amorphous TiO₂ with 4.1 OH/nm², reaction O-H* + Mo(NtBu)2(NMe2)2 → O-Mo(NtBu)2(NMe2)* + HNMe2 (Mo(NtBu)2(NMe2)2 = bis(tert-butylimido)bis(dimethylamido)molybdenum), 1.46 nm² supercell, gas pressure 10 Pa | transition-state theory on r2SCAN+rVV10 (remark: not checked against measurements; one patch of a glass that a learned potential made; with estimated vibrations) | EA (Arrhenius) for volatile product desorption at 250 °C: 1.60 eV | log10 A (s⁻¹) for desorption of the gaseous product at 250 °C: 17.0 | log10[k_des(product) (s⁻¹)] at 250 °C: 1.6